First-principles data

formula; case; method; remark; vertical +1 → 0 transition level above the valence band maximum of orthorhombic Hf0.5Zr0.5O2 [eV]; energy gained by relaxing the defect in charge state 0 from the geometry of charge state +1 [eV]; vertical 0 → +1 transition level above the valence band maximum of orthorhombic Hf0.5Zr0.5O2 [eV]; energy gained by relaxing the defect in charge state +1 from the geometry of charge state 0 [eV]; ΔQ = (Σ mi ΔR_i²)^½ between charge states +1 and 0 [amu^½ Å]
O-vacancy defect near the Hf0.5Zr0.5O2(100) (orthorhombic)/Al2O3 (amorphous) interface; site in the amorphous Al2O3 film, 0.1 Å off interface 2, bonds to 2 aluminum, 1 hafnium and 1 zirconium; DFT-HSE06; "one site in one model; a metastable level; this method missed its lab check; includes rebonding"; 5.51; 1.46; 2.29; 1.77; 5.7